Calculated properties

crystal, space group, theory, volume per atom [Å^3/atom]
Pd2Pt2Zn, Immm, DFT-r2SCAN, 14.8
CaCu2SiSe4, I-42m, DFT-r2SCAN, 23.1
C15H10ClFO, P-1, r2SCAN+rVV10, 10.0
YZnSbO, #129, DFT-r2SCAN, 19.5
Ag5TeO5, C2/m, DFT-r2SCAN, 14.9
HfNiCu, #65, DFT-r2SCAN, 14.3
RbLuCuSe₃, #63, r2SCAN+rVV10, 26.0
Ru₅PtAl₆, #71, DFT-r2SCAN, 13.3